Calculated properties

At the r2SCAN ΔSCF on r2SCAN+rVV10 geometries level, a C atom (in C8H24GeO2SbSi2; bonded to 3 H and Si; one of 6 alike) of the adsorbed product of the step O-Ge(OMe)3* + Sb(SiMe3)3 → O-Ge(OMe)2(Sb(SiMe3)2)* + SiMe3(OMe) (earlier: Ge(OMe)4 binds at O-H and loses OMe as MeOH) on OH-terminated α-cristobalite SiO₂(101) bearing 4.9 single Si–OH groups per square nanometer (adsorption density 0.61 nm⁻²) (remark: not checked against measurements; the product may have lower forms) shows an initial-state part of the C 1s shift (relative to C bonded to 3 H and Si in gaseous Sb(SiMe3)3) of 0.75 eV.

According to r2SCAN+rVV10, layered hexagonal (held flat) ZnO with Ga on 12.5% of the cation sites and compensating vacancies on 6.25% of the cation sites (stress-free, one quasi-random Zn39Ga6O48 cell) has an effective coordination number of Zn of 4.3, a mean bond length of Zn of 2.013 Å, an effective coordination number of Ga of 4.4, a mean bond length of Ga of 1.907 Å, an effective coordination number of O of 4.1 and a mean bond length of O of 1.995 Å.